La₂Ni₄Ge₃Si in No. 115
functional: r²SCAN
remark: metallic, and in good metals electrons carry most of the heat
bulk modulus divided by modulus of rigidity: 2.23
longitudinal sound velocity: 5.11 km/s
transverse acoustic velocity: 2.71 km/s
mean acoustic wave velocity: 3.03 km/s
Debye temperature θ_D: 352 K
lower limit of lattice thermal conductivity: 0.89 W m⁻¹ K⁻¹